GaIn4As4Sb [R3m] by DFT (r2SCAN) => calculated energy gap 0.00 eV
YCd2AsO6 [R3] by MACE-MPA-0 (machine-learned potential) => formation energy per atom -1.89 eV per atom